When LiHg₃₂Be₆MoSe₄₀ (P4̄) is calculated with hybrid DFT (HSE06), the theoretical Eg is 0.00 eV.
We ran DFT (r2SCAN) on Zr₂In (P6₃/mmc) and found that its magnetization M is 0.00 μB/atom.
We ran the study of adsorption in HSE06 (starting from r2SCAN+rVV10's structures) on InAl₂As₃(010) surface (Cc) and found that its adsorption energy E_ads of O at the HSE06 level is 0.27 eV, its adsorption energy E_ads of S at the HSE06 level is 0.00 eV and its HSE06 adsorption energy difference ΔE_O* − ΔE_S* is 0.27 eV.
When La2ZnO4 (I4/mmm) is calculated with DFT (r2SCAN), the E_f is -3.04 eV/atom.